Formula  Symmetry  Case  Theory  Remark  Result
reduced-density amorphous InGaZnO4 (ρ = 4.75 g cm⁻³)  -  O atom (neighbours In at 2.00 Å (which has 5 O), In at 2.07 Å (6 O), In at 2.09 Å (5 O)), quenched sample no. 5, free of defects, convolved with a 1 eV broadening function, energies calibrated on the observed peak of ZnO  r2SCAN with half a core hole  such values missed their lab check; a learned potential made the glass  onset of the O K-edge absorption (where the cross-section reaches 0.25 Mb) 531.57 eV; centroid of the O K-edge absorption (over 528 to 548 eV) 538.67 eV; peak energy of the O K-edge absorption (1st of 3 peaks) 534.3 eV; peak energy of the O K-edge absorption (2nd of 3 peaks) 536.6 eV; peak energy of the O K-edge absorption (3rd of 3 peaks) 540.1 eV
OH-terminated β-Ga2O3(010) with 5.8 terminal OH/nm² plus 5.8 bridging OH/nm²  -  reaction O-H* + In(acac)3 → O-In(acac)2* + Hacac (first ligand exchange), surface cell area 1.37 nm²  ωB97M-V//r2SCAN+rVV10  not checked against measurements  reaction energy (from the separated reactants to the separated products) -0.93 eV; reaction energy (from the separated reactants to the separated products, at the best site found) -1.42 eV; reaction energy (from the separated reactants to the adsorbed products, before desorption) -1.82 eV; desorption energy of the gaseous product 0.89 eV
the reaction CH3C(CH2)NC(CH3)NCH(CH2)CH2* → CH2CH(CH2)NC(CH3)NC(CH2)CH2* + H* on Al-terminated NiAl(100)  -  -  r2SCAN+rVV10//rev-vdW-DF2  not checked against measurements  reaction energy (each species adsorbed separately) -0.59 eV
SiC  P63mc  Na interstitial at the Si-core 90° basal Shockley partial dislocation, 4H polytype, Burgers vector 1/3⟨1-100⟩, line along ⟨11-20⟩, glide plane (0001), core structure: glide set, with the single-period reconstruction, one defect per 12.3 Å of line  dielectric-dependent r2SCAN hybrid on r2SCAN geometries  the same calculation in r2SCAN missed its lab check in Si; the clean core has a lower form, which was corrected for  binding energy to the dislocation (positive if they attract, charge +1) 1.93 eV